(0001)-oriented β-Si3N4 with surface concentrations of 6.0 × 10¹⁴ NH2/cm² and 6.0 × 10¹⁴ NH/cm², surface N atom (bonded to 2 Si, and to Al of the adsorbate; 1.4 Å below the adsorbate-free surface's top heavy atom) beside the adsorbed product of the step N-AlMe2* + NH3 → N-AlMe(NH2)* + CH4 (earlier: AlMe3 monomer binds at N-H and loses Me as CH4), coverage 0.67 × 10¹⁴ cm⁻² / r2SCAN on r2SCAN+rVV10 geometries (remark: the product may have lower forms) / ground-state partial charge on N from Bader analysis -2.32 e / Bader charge on core-ionised N, counting the hole's positive charge -1.72 e